First-principles data

1. Zn4S3Se in Pm, -0.75% uniaxial strain along [001]: HSE06@PBE calculated E_g 2.95 eV